Crystal; System; Functional; Maximum bond angle θ(Cl-Ta-N) [°]
gaseous Ta(NEt)Cl3⁺; doublet, cation of: trichloro(ethylimido)tantalum; ωB97X-D3(BJ); 108
gaseous TaCl5(NHMe2)⁻; doublet, anion of: pentachloro(dimethylamine)tantalum; ωB97X-D3(BJ); 173